Simulation summary

sinoite (disilicon dinitride oxide), point defect K_i, lowest-energy structure on the migration pathway
functional: DFT-HSE06
remark: not checked against measurements
minimum eigenvalue of the elastic dipole tensor P(q = +1), electron chemical potential at the VBM (positive for a defect that expands the host): 5.2 eV
middle principal elastic dipole moment at charge +1, Fermi level at VBM (sign convention: positive expands the crystal): 6.0 eV
largest principal value of the elastic dipole tensor in charge state +1 with the Fermi level at the VBM (positive for lattice expansion): 11.7 eV

monoclinic HfO2 [P21/c], Si on Hf's site next to Sn on Hf's site, charge +1, spin 1/2, about C1 symmetry
functional: PBEsol on HSE06 geometries
combined contribution of all hafnium atoms to the net spin magnetisation: -0.01 electrons
combined contribution of all oxygen atoms to the net spin magnetisation: 1.01 electrons
combined contribution of all silicon atoms to the net spin magnetisation: 0.00 electrons
combined contribution of all tin atoms to the net spin magnetisation: 0.00 electrons

adsorbate-free Ge(001)-(2x1), band of the symmetric C-H stretch of CH3 bonded to Si (one mode per cell) at the reacting site after the step SiH3CH3(g) → SiH2CH3* + H* (at the two atoms of one dimer (bare Ge and bare Ge)), simulation cell of 2.6 nm²
functional: rev-vdW-DF2
remark: the product may have lower forms
harmonic vibrational frequency: 2929 cm⁻¹

monolayer CuYP2Se6 in the CuInP2S6 structure, coherent reversal path at constant lattice, transition-state structure
functional: r2SCAN+rVV10
remark: not checked against measurements
minimum bond length d(Y–Se) for Y in 6-fold coordination: 2.84 Å
longest Y–Se contact around Y in 6-fold coordination: 2.93 Å
minimum bond length d(Cu–Se) for Cu in 6-fold coordination: 2.43 Å
longest Cu–Se contact around Cu in 6-fold coordination: 3.35 Å

V adatom on a free-standing 1T-SnS2 monolayer with a nearest-neighbour S divacancy across the layer, one vacancy in the top and one in the bottom face
functional: RPBE on r2SCAN+rVV10 geometries
remark: the same calculation in r2SCAN+rVV10 missed its lab check; a lower state that displaces an atom of the sheet isn't counted
relative energy of the deepest site (zero: adatom on pristine sheet): -0.43 eV

NiSi(010) slab with one Pd atom substituted at the Ni site 5.0 Å below its Ni/Si-terminated surface, c > a > b cell setting
functional: RPBE on rescaled rev-vdW-DF2 geometries
remark: the same calculation in rev-vdW-DF2 missed its lab check on pure metals
reaction energy for substituting Pd for Ni, consuming solid Pd and forming ferromagnetic solid Ni: 0.21 eV

cleavage of H from cyclo[CH2CH2CH2CH2CH2CH2CHCH]*, yielding cyclo[CH2CH2CH2CHCH2CH2CHCH]* and H*, on the (101) facet of Al/Cu-terminated θ-CuAl2
functional: rev-vdW-DF2
remark: this method missed its lab check
forward activation barrier from the adsorbed reactant: 1.60 eV
TS energy vs. gas-phase reactant: 0.90 eV

non-crystalline SiO2 with 4.1 surface OH per nm², reaction O-H* + O-GeI3* → (O)2GeI2* + HI (later ligand exchange; following O-H* + GeI4 → O-GeI3* + HI; the grafted Ge is bonded to one O of the surface), surface supercell of 1.45 nm²
functional: transition-state theory on ωB97M-V//r2SCAN+rVV10 with a CCSD(T) cluster correction
remark: r2SCAN+rVV10 missed its lab check on barriers; one patch of a glass that a learned potential made
log10[k(100 °C)/s⁻¹]: -8.8
log10[k(200 °C)/s⁻¹]: -4.4
log10[k(300 °C)/s⁻¹]: -1.6
log10[k(400 °C)/s⁻¹]: 0.4

InGaZnO4 in the R3m structure with 11.1% Re occupancy of the Ga positions (dopant density 1.4×10²¹ cm⁻³), ordered uncharged dopants of point symmetry m, crystal with separate gallium and zinc layers, r2SCAN-optimized lattice of the undoped material, spin-orbit effects ignored
functional: DFT-r2SCAN
remark: not checked against measurements; another form is close in energy, and other methods may prefer it
mean position of the minority-spin Re d resonance in the conduction band with respect to the valence band top: 4.07 eV
E − EV at the bottom of the minority-spin Re d conduction-band level: 3.62 eV
minority-spin Re d CB-resonance top, E − E_VBM: 4.45 eV
fractional occupation of the conduction-band Re d level in the minority spin channel: 0.0 %
percentage of the minority-spin Re d level in the conduction band residing on the Re atom: 66 %

Si(100)(2×1) with H–Si–Si–H dimers after replacement of H by I to a coverage of 5.1 × 10¹⁴ atoms/cm², recoil ejection of I from the surface, PKA: outermost I with 1 I–Si bond to the surface, E_PKA = 4.136 eV, direction: outward normal, cell: 1.18 nm², temperature: 0 K, one trajectory
functional: r2SCAN molecular dynamics
vertical rise Δz of I at 22.79 fs: 0.55 Å
vertical rise Δz of I at 44.79 fs: 1.01 Å
vertical rise Δz of I at 73.39 fs: 1.51 Å
vertical rise Δz of I at 112.99 fs: 2.01 Å
vertical rise Δz of I at 165.79 fs: 2.52 Å

In-Ga-O in the amorphous phase (In:Ga at. ratio 2:1), In atom (bonded to 5 O and 1 H; to 6 O without the defect; 2.02 Å from the defect) at an O vacancy holding one H (charge +1; as H on metal; the missing O was bonded to 3 In and 1 Ga; nearest metals In at 2.2 Å, In at 2.2 Å, In at 2.2 Å, Ga at 2.3 Å and Ga at 4.0 Å)
functional: DFT-r2SCAN
remark: such values missed their lab check, which had only other elements; a learned potential made the glass
QCC C_Q for In-115: 141 MHz
electric field gradient asymmetry parameter: 0.86

bixbyite indium oxide, O_i–Mo_In pair, 0 charge state, spin-1/2, at the In site with 6 O neighbors at an average distance of 2.19 Å, near-C1 symmetry
functional: PBEsol on HSE06 geometries
combined contribution of all indium atoms to the net spin magnetisation: 0.14 electrons
combined contribution of all molybdenum atoms to the net spin magnetisation: 0.59 electrons
combined contribution of all oxygen atoms to the net spin magnetisation: 0.28 electrons